With DFT-r2SCAN, we obtain for tetragonal Ti8PtCu3 [P4/mmm] a reflectance (450 nm) of 56 %, a reflectance (550 nm) of 62 %, a reflectance (633 nm) of 61 % and a reflectance (650 nm) of 61 %. With DFT-r2SCAN, we obtain for YZr3C2S2 [P3m1] a reflectance (450 nm) of 38 %, a reflectance (550 nm) of 36 %, a reflectance (633 nm) of 40 % and a reflectance (650 nm) of 42 %.